Calculated properties

monoclinic Bi3 In1 Se6 (No. 11), (010) facet, 6.2 Å film | HSE06 | ionization potential (IP): 6.02 eV
RbCeS2 (R-3m) | PBEsol | net spin moment: 0.25 Bohr magnetons per atom
GaAlSSe2 (Cc), neutral Se vacancy (next to 2 Al and 1 Ga), 30-atom cell | HSE06 | calculated widest band gap in the vicinity of the Fermi level: 2.875 eV | calculated energy gap between occupied and unoccupied states: 2.875 eV
Zr4Pd2Bi5Sb (Fmm2) | r²SCAN | calculated band gap: 0.00 eV